Simulation summary

a-InGaZnO<sub>4</sub> terminated by OH at an areal density of 6.9 nm⁻², band of the Ga-O stretch of OH bonded to two Ga (mixed with the In-O stretch of OH bonded to Ga and In; the lower in wavenumber of 2 such; one mode per cell) at the reacting site after the step O-GaMe2* + H2O → O-GaMe(OH)* + CH4 (earlier: GaMe3 binds at O-H and loses Me as CH4), 1.2 nm² cell
functional: PBEsol
remark: such values missed their lab check in r2SCAN+rVV10; one small patch, and a learned potential made the glass; the product may have lower forms; less sure, as it couples to atoms that were held
harmonic wavenumber: 418 cm^-1

H<sub>2</sub> on PF<sub>3</sub>/Ru(0001) at a precoverage of 2.9 PF<sub>3</sub>/nm², 1.02 nm² cell
functional: RPBE//rev-vdW-DF2
remark: the same calculation in rev-vdW-DF2 missed its lab check on clean surfaces
chemisorption or physisorption energy (negative if bound): -0.28 eV